First-principles data

HSE06@PBE predicts that a sheet of CaCl2 (R-3m) (3 layers) has an electron affinity χ of 1.81 eV.